DFT results

Formula  Space group  Case  measured  Functional  Remark  Result
E-phase NiTiSi  -  neutral Ni antisite on the Ti site (Ni(Ti)), 24-atom supercell  -  DFT (PBEsol)  -  density of states N(E) averaged over approximately E_F ± 0.4 eV 0.671 states/eV per atom
Rh8W3Mo  Cm, #8  -  -  DFT (PBEsol)  -  polycrystalline longitudinal elastic wave velocity v_l 6.043 km s⁻¹; isotropic aggregate V_S 3.331 km s⁻¹; Debye temperature from elastic constants 458.0 K
Pd3Co (100)  I4/mmm, #139  3.8 Å thick layer  -  DFT-LDA  -  magnetic moment per atom 0.80 μB/atom
NbTaVC3  P3m1, #156  -  -  PET-OMat-S (machine-learned potential)  -  bulk modulus B_0 292 GPa
Pd6Ca2Ge3  P31m, #157  neutral Pd antisite on the Ge site (Pd(Ge)), pure-element reservoirs, 33-atom supercell  -  r2SCAN meta-GGA  -  formation energy E_f 1.39 eV
Pd3K2Te4  Fmmm, #69  -  -  DFT-LDA  -  theoretical minimum direct band gap 0.454 eV
NiPdSb4  P21/c, #14  -  -  MACE-MPA-0 (machine-learned potential)  -  bulk modulus B_0 83 GPa
TaMo3C2N2  P-6m2  -  -  HSE06 hybrid DFT  -  density of states N(E) averaged over approximately E_F ± 0.2 eV 0.192 states/eV per atom
VSn3S4Se4  P2/m  Sb substituting for S (next to 3 Sn), 1 in 8  -  HSE06+D3(BJ)  -  total magnetization of the cell 2.907 μ_B; maximum spin magnetic moment on a single atom 1.776 μ_B
Sc8C2O  C2/m  (110) surface, 5.6 Å film  -  DFT (PBEsol)  -  specific surface energy 1.49 J m⁻²
In2PAs  P-6m2, #187  -  -  DFT (PBEsol)  -  formation enthalpy 0.01 eV per atom
PtCo2Te4  I41/amd, #141  -  -  HSE06 hybrid DFT  -  density of states N(E) averaged over approximately E_F ± 0.4 eV 0.305 states/eV per atom
Bi8S9O3  P1, #1  -  -  DFT (PBEsol)  -  average electron effective mass 0.46 m₀
Ta2MgN4  Cmcm, #63  -  -  rev-vdW-DF2  -  theoretical largest energy gap near the Fermi level 0.556 eV; theoretical electronic gap between occupied and empty levels 0.556 eV
Ge2Si (101)  I41/amd, #141  3.9 Å thick hydrogen-passivated film  -  r2SCAN meta-GGA  -  ionization potential (IP) 5.08 eV
ZnMgO2  P-4m2, #115  -  Mg0.5Zn0.5O (alloy): band gap = 4.5 eV (film)  GW (G0W0@r²SCAN)  -  theoretical largest energy gap near the Fermi level 3.807 eV; theoretical electronic gap between occupied and empty levels 3.807 eV
Zr2N2O (010)  C2/m, #12  8.5 Å thick layer  -  DFT-LDA  -  theoretical minimum direct band gap 1.413 eV
CuPt2Ti (110)  P4/mmm, #123  6.8 Å thick layer  -  DFT-LDA  -  work function Φ 5.18 eV
Pt6Y2P  C2/m, #12  -  -  DFT (PBEsol)  -  bulk modulus B_0 188 GPa
CuMgAs (11-20)  P3m1, #156  6.2 Å thick layer  -  HSE06 hybrid DFT  -  theoretical band gap 0.67 eV
TaLaBa2O6  C2/m, #12  As-for-O substitution (As(O)) (4-fold site), substituted fraction x = 1/24  -  r²SCAN0  -  theoretical electronic gap between occupied and empty levels 2.862 eV; total magnetization of the cell 1 μ_B; maximum spin magnetic moment on a single atom 0.344 μ_B
MoW2Ge3Si3  Cm, #8  neutral Ge vacancy (V(Ge)) (next to 2 Ge, 2 Mo, 3 Si and 3 W), 27-atom supercell  -  optB88-vdW  -  density of states N(E) averaged over approximately E_F ± 0.4 eV 0.349 states/eV per atom
Zn2LaSrSi2 (11-20)  P-3m1, #164  10.5 Å thick layer  -  TASK  -  density of states N(E) averaged over approximately E_F ± 0.2 eV 0.424 states/eV per atom
Rb2NiBi2  Cmcm  -  -  mBEEF  -  magnetic moment per atom 0.01 μB/atom
Cd3MgTe4  I-42m, #121  neutral Cd vacancy (V(Cd)) (site 2 of 2), 32-atom supercell  -  HSE06 hybrid DFT  -  theoretical largest energy gap near the Fermi level 1.876 eV; theoretical electronic gap between occupied and empty levels 0.000 eV
GaCuMn (11-20)  P-6m2, #187  6.1 Å thick layer  -  AM05  doubtful: it includes the strain energy of another functional's geometry  specific surface energy 1.90 J m⁻²
Al8Ru3Co3Pt2  I4/mmm, #139  -  -  DFT (PBEsol)  -  formation enthalpy -0.75 eV per atom
OsCs2O2F4  C2/m, #12  -  -  r2SCAN meta-GGA  -  a-axis lattice constant 10.67 Å; unit-cell edge length b 6.365 Å; cell length c 4.986 Å
Al2CuNiLa  P4/nmm, #129  -  -  SevenNet-0 (machine-learned potential)  -  arithmetic mean of the Voigt and Reuss shear moduli 22.72 GPa; Hill-averaged Young's modulus 62.70 GPa; C11 121.2 GPa; C12 52.68 GPa; C13 81.15 GPa; C33 118.4 GPa
VPd2Ag  Cmmm  -  -  PET-MAD-S 1.6 (machine-learned potential)  -  V/N 15.1 Å³ per atom
CuNiLa2Si4  Amm2, #38  neutral Cu antisite on the Si site (Cu(Si)) (site 1 of 4), pure-element reservoirs, 32-atom supercell  -  DFT (PBEsol)  -  formation energy E_f 1.26 eV
CaY2Cu2Al7  R-3m  Ga substituting for Al (6-fold site), 1 in 28  -  MACE-MPA-0 (machine-learned potential)  -  ΔE_sub -0.05 eV